First-principles data

[r2SCAN] CrZr₂B₂ (space group P4/mbm, tetragonal): volume per atom = 13.3 Å^3/atom
[r2SCAN+rVV10] CdBr₃Cl₂ (space group P1̄, triclinic): volume per atom = 29.6 Å^3/atom
[r2SCAN] In₃ScO₃ (space group P1, triclinic): volume per atom = 16.7 Å^3/atom
[r2SCAN] Al₁₂ScNi₇Be₂Na₂O₃₆ (space group Pm, monoclinic): volume per atom = 9.1 Å^3/atom
[r2SCAN] AlCo₂Li (space group I4/mmm, tetragonal): volume per atom = 11.7 Å^3/atom
[r2SCAN+rVV10] rubidium lead trichloride (RbPbCl₃) (space group R3m, rhombohedral): volume per atom = 35.7 Å^3/atom
[r2SCAN+U] RuTiZnLiO₆ (space group R3, rhombohedral): volume per atom = 10.1 Å^3/atom
[r2SCAN+U] RuV2O5 (space group R-3m): volume per atom = 11.6 Å^3/atom
[r2SCAN+U+rVV10] CoSn2O2F3 (space group P21/c): volume per atom = 14.6 Å^3/atom
[r2SCAN+rVV10] Bi14Fe12MoO42 (space group C2): volume per atom = 13.4 Å^3/atom
[r2SCAN+U] TiTa3O6 (space group R-3): volume per atom = 13.0 Å^3/atom
[r2SCAN] Ga₃CuO₆ (space group P2₁/m, monoclinic): volume per atom = 10.5 Å^3/atom